| compound | symmetry | system | functional | energy relative to the unstrained structure [meV atom⁻¹] | τ$_{shear}$ [GPa] |
|---|---|---|---|---|---|
| LaPt$_{5}$ | P6/mmm | applied [1$\bar{1}$00]–[11$\bar{2}$0] shear of +3.6% | PET-OMAD-S (machine-learned potential) | 4.347 | 2.137 |